Simulation summary

1. HfGe₂SiO₈ (Pm, monoclinic), +1.6% biaxial strain in the (001) plane, other dimensions held: LDA (remark: doubtful: it includes the strain energy of another functional's geometry) E_strain 14.69 meV atom⁻¹